crystal & system & functional & remark & segregation energy from a substitutional site in bulk Ir (negative if bound) [eV] \\
\hline
Ag solute at the Σ5(210)[001] STGB in fcc Ir & X_Ir substitutional at the GB, distance to GB plane 3.7 Å, one X atom per 0.83 nm² & DFT-r2SCAN & this method missed its lab check & -0.18 \\